First-principles data

SSe3TaW (P-3m1, no. 164), Se-site I (site 2 of 3), substituted fraction x = 1/18 by rVV10 -> substitution energy 0.12 eV
Pb3SSe2 (P21/m), (100) surface, 14.8 Å film by SevenNet-0 (machine-learned potential) -> surface energy 0.24 J/m²